PET-MAD-S 1.6 (machine-learned potential) predicts that InGa3PSb3 [Amm2, orthorhombic] (+3% biaxial (100) strain at constant perpendicular cell length) has an energy relative to the unstrained cell of 18.56 meV/atom and a mean in-plane stress, positive in tension of 3.300 GPa.
DFT-PBEsol gives CaAg2S2 [P-3m1, trigonal] (remark: doubtful) a static dielectric constant of 16.
DFT-PBEsol gives NdZnAl [P-62m, hexagonal] a net magnetic moment of 1.3 μB per atom.
PET-OMAD-S (machine-learned potential) predicts that Sr4GeSeI2 [P2/m] has a volume of 35 Å³ per atom.
DFT-PBEsol gives MgV2Se4 [Fd-3m, cubic] a density of states within about 0.4 eV of the Fermi level of 0.825 states/eV per atom, a spin polarisation near the Fermi level of 99.13 % and a largest spin moment on one atom of 1.912 μB.
DFT-r2SCAN gives MoCo2NiSi5 [Cm, monoclinic] a volume of 13 Å³ per atom.
PET-OMat-S (machine-learned potential) predicts that Nd3FeSn [Pm-3m, cubic] has a volume of 28 Å³ per atom.
DFT-PBEsol predicts that BaCa3Ge4O12 [Pm, monoclinic] (-1.2% isotropic strain within the (100) plane) has a lattice constant a of 5.401 Å, a lattice constant b of 7.459 Å, a lattice constant c of 5.299 Å, a density of 5.757 g/cm³, a mean distance to the nearest neighbour of 1.999 Å and a shortest distance from Ca to its first shell of neighbours of 2.349 Å.
DFT (LDA) predicts that B2 lead monoselenide (remark: doubtful) has a density of states within about 0.2 eV of the Fermi level of 0.509 states/eV per atom.
DFT-r2SCAN predicts that UNi4Zn [F-43m, cubic] (+2.4% isotropic strain within the (001) plane) has a density of 11.19 g/cm³, a mean distance to the nearest neighbour of 2.502 Å, a shortest distance from Ni to its first shell of neighbours of 2.370 Å, a longest distance from Ni to its first shell of neighbours of 2.477 Å and a strain normal to the (001) plane of -2.683 %.
DFT-r2SCAN predicts that In2Al5P5Sb2 [R3m, rhombohedral] (+1.5% axial strain in the [11-20] direction) has an energy relative to the unstrained cell of 1.735 meV/atom and a uniaxial stress, positive in tension of 1.520 GPa.
DFT-r2SCAN predicts that PbLaN [P4/nmm, tetragonal] has a density of 7.591 g/cm³, a mean distance to the nearest neighbour of 2.686 Å, a lattice constant a of 4.257 Å, a lattice constant c of 8.692 Å and a mean distance from the Pb site to its 9 nearest neighbours of 3.677 Å.
DFT-PBEsol gives In3AlSbP2As [Ima2, orthorhombic] (-2% isotropic strain within the (001) plane) a volume of 26 Å³ per atom.
DFT-HSE06 gives K4Li2AlGaP4 [I222, orthorhombic] (+0.75% isotropic strain within the (001) plane) a volume of 23 Å³ per atom.
DFT-PBEsol predicts that ScNi2InN [P4/mmm, tetragonal] has a lowest optical phonon at the zone centre (negative if imaginary) of -78.70 cm⁻¹.
r2SCAN+rVV10 predicts that p-chloranil (C6Cl4O2) (under an applied pressure of 1.5 GPa) (remark: doubtful) has a mean electron effective mass of 2.84 electron masses.
DFT-PBEsol gives Sc2FeGa4Sn2 [I4/mmm, tetragonal] (+0.75% isotropic strain within the (001) plane) a volume of 19 Å³ per atom.
DFT-r2SCAN predicts that Ca3RhCu [P21/m, monoclinic] (+0.8% isotropic strain within the (100) plane) has a calculated band gap of 0.0 eV.
DFT-r2SCAN gives Sc2AsTe [R-3m, rhombohedral] (+3% axial strain in the [11-20] direction) a density of states within about 0.2 eV of the Fermi level of 0.492 states/eV per atom, a mean Fermi velocity of 4.451 10⁵ m/s, an energy relative to the unstrained cell of 7.279 meV/atom and a uniaxial stress, positive in tension of 3.302 GPa.
DFT-PBEsol predicts that Cs2K2Zn4Sb3P [Cm, monoclinic] (+1.6% axial strain in the [001] direction) has a calculated band gap of 0.0 eV.
HISS predicts that Cu2SnSe2Te [Imm2] (on the lattice of Cu2SnS2Te) has a calculated band gap of 1.1 eV.
rMS-RPBEl predicts that SnMo3S6Te2 [P3m1, trigonal] (remark: doubtful: it includes the strain energy of another functional's geometry) has a formation energy of -0.4 eV per atom.
DFT-r2SCAN gives TiMo5Al2 [P-4m2, tetragonal] a calculated band gap of 0.0 eV.
SevenNet-0 (machine-learned potential) predicts that MnNi5Ag6 [Immm, orthorhombic] has a volume of 15 Å³ per atom.